DFT results

monoclinic SnSi2O6 (C2/c), biaxially strained by +1% in the (100) plane
functional: GGA-PBEsol
remark: without LO-TO splitting
highest zone-center phonon frequency: 1078 cm⁻¹

rhombohedral PbSnCTe (R3m)
functional: DFT-LDA
remark: without LO-TO splitting
highest zone-center phonon frequency: 556 cm⁻¹